Simulation summary

Crystal	System	Functional	Remark	Result
a Si dangling bond (backed by one Ge, one O and one Si) near the interface of SiO2 on Si0.5Ge0.5(001) strained to Si	0.7 Å into the Si0.5Ge0.5 from interface 2, total charge -1, reaction: Si-H + H in a bond of the channel → bare Si + H2	DFT-HSE06	one path at one site in one model; the bonds that change differ from those named; this method missed its lab check	forward barrier 1.21 eV
dangling bond of Ge3≡Ge• type near the Ge(001)/HfO2 interface	0.7 Å into the Ge from interface 2, the lower (001) face of Ge against HfO2, total charge 0, reaction: among the atoms of Ge• + HCl, a step that breaks Ge-Ge, Hf-O and O-H and forms Ge-H and Hf-Cl	RPBE	one path at one site in one model; a more direct path may be much lower; the start was held apart, and is no minimum; more than one step, with one saddle converged; not checked against measurements	forward barrier 2.00 eV
C dangling bond (three Si back bonds) near the interface of SiO2 with the polar faces of 4H-SiC	0.8 Å into the 4H-SiC from interface 2, the C face, (000-1), of 4H-SiC against SiO2, total charge 0, reaction: C-H → bare C + H in a nearby bond	DFT-r2SCAN	one path at one site in one model; the same calculation in HSE06 missed its lab check	forward barrier 3.67 eV; reverse barrier 0.19 eV; reaction energy (final less initial state) 3.48 eV
near-interface O vacancy in Al2O3/Al0.25Ga0.75N(0001)	4.8 Å into the amorphous Al2O3 from interface 1, the Ga face, (0001), of Al0.25Ga0.75N against Al2O3, total charge +2, reaction: H in the O vacancy + H on a nearby anion → the vacancy + H2	HISS	one path at one site in one model; not checked against measurements	forward barrier 1.35 eV; reverse barrier 0.43 eV; reaction energy (final less initial state) 0.92 eV
oxygen vacancy (V_O) in the vicinity of the HfSiO4/Si(001) interface	0.9 Å into the amorphous HfSiO4 from interface 1, the upper (001) face of Si against HfSiO4, total charge 0, reaction: Si-Si + H2 → Si-H + H-Si	r²SCAN+rVV10	one path at one site in one model; not checked against measurements	forward barrier 1.44 eV; reverse barrier 1.97 eV; reaction energy (final less initial state) -0.53 eV
regular Zr-O bond in the interfacial region of orthorhombic Hf0.5Zr0.5O2(100) on amorphous SiO2	0.6 Å into the orthorhombic Hf0.5Zr0.5O2 from interface 1, total charge 0, reaction: Zr-O + H2O → Zr-OH + H-O	RPBE	one path at one site in one model; a route with other bond changes is lower; not checked against measurements	forward barrier 0.23 eV; reverse barrier 0.56 eV
a Si dangling bond (backed by two Si and one O) near the interface of SiO2 on Si(001)	1.2 Å into the Si from interface 1, total charge 0, reaction: Si-H + NH3 → Si-NH2 + H2	HISS	one path at one site in one model; not checked against measurements	forward barrier 0.93 eV; reverse barrier 1.05 eV; reaction energy (final less initial state) -0.12 eV
an O vacancy near the interface of amorphous SiO2 on monolayer MoS2	4.5 Å into the amorphous SiO2 from interface 1, total charge 0, reaction: Si-Si + H2O → Si-OH + H-Si	HSE06+D3(BJ)	one path at one site in one model; may include a change elsewhere in the stack; the reactants have a lower arrangement; not checked against measurements	forward barrier 2.23 eV